Simulation summary

## Ti2HfSrBa2O9 (Cmmm)
PBE+U results
remark: doubtful: it includes the strain energy of another functional's geometry
E_mix (ref. Ba2SrTi3O9 and Ba2SrHf3O9, both Cmmm): 4.193 meV per atom

## TiHf2SrBa2O9 (Cmmm)
rSCAN results
remark: doubtful: it includes the strain energy of another functional's geometry
E_mix (ref. Ba2SrTi3O9 and Ba2SrHf3O9, both Cmmm): 5.102 meV per atom